monoclinic HfO2 (#14), Ti substituting for Hf (Ti_Hf), charge -1, spin 1/2, about C1 symmetry, nucleus: Hf with 7 O at 2.04 to 2.29 Å, 3.22 Å from the atom with the most spin
functional: PBEsol on HSE06 geometries
remark: hardly checked against measurements for such a metal; the isotropic part lacks core polarization
isotropic hyperfine coupling constant of ¹⁷⁷Hf: 3.54 MHz
axial hyperfine constant b of hafnium-177 with A∥ = a + 2b: 0.16 MHz